Task: estimate the G0W0@r2SCAN result for SbAs3Te6 [#11].
Answer: calculated band gap by G0W0 to which the spectrum is moved 0.65 eV and calculated band gap by G0W0 0.65 eV

Task: estimate the G0W0@r2SCAN result for InGa2N3 [#36].
Answer: calculated band gap by G0W0 to which the spectrum is moved 2.31 eV and calculated band gap by G0W0 2.31 eV